First-principles data

Q: What does r2SCAN give for N on O's site in amorphous InGaZnO4 of low density (5.53 g/cm³) (at an O site originally bonded to Zn at 1.98 Å, In at 2.15 Å, In at 2.40 Å, In at 2.40 Å) (remark: a learned potential made the glass; not checked against measurements, and a related check on crystals missed; one site in one model)?
A: The reaction energy of filling the O vacancy (negative if favourable) (from ½N2, charge 0 when empty and -1 when filled, Fermi level at the conduction band minimum) is 1.30 eV and the reaction energy of filling the O vacancy (negative if favourable) (from ½N2, charge +2 when empty and -1 when filled, Fermi level at the conduction band minimum) is 1.98 eV.